Simulation summary

r²SCAN+rVV10 gives P63mc ZnO(10-10) on top of P2/c ScTaO4(010) an interface separation energy of 1.88 J/m^2, a minimum atom–atom distance between film and substrate of 1.98 Å and an interfacial dipole shift of 0.149 eV.
r²SCAN+rVV10 predicts that R-3m RbLuS2(10-14) on top of P4mm BaTiO3(210) has an interface separation energy of 1.54 J/m^2, a minimum atom–atom distance between film and substrate of 2.18 Å and an interfacial dipole shift of -0.106 eV.
HSE06 with r²SCAN's spin-orbit shift gives the PtSeS/MoSe2 vdW heterojunction a theoretical bandgap of MoSe2 of 1.79 eV and a theoretical bandgap of PtSeS of 2.11 eV.
r2SCAN meta-GGA gives Al6NbZr (space group Cmmm, no. 65) a volume of 16.6 A^3/atom.